{"compound": "BaC2F2O6Pb2", "space_group": "R-3m", "system": "atomically thin sheet, 3 monolayers", "method": "HSE06", "ionisation energy [eV]": 5.95}
{"compound": "In3Al2P5", "space_group": "C2", "system": "(100) surface, 4.5 Å film", "method": "MS0", "ionisation energy [eV]": 5.70}
{"compound": "BiSiTe3", "space_group": "R-3", "system": "atomically thin sheet, 2 monolayers", "method": "HSE06+D3", "ionisation energy [eV]": 5.47}
{"compound": "Cu2HgGeS2Se2", "space_group": "Fmm2", "system": "(110) surface, 5.6 Å film", "method": "r2SCAN", "ionisation energy [eV]": 5.81}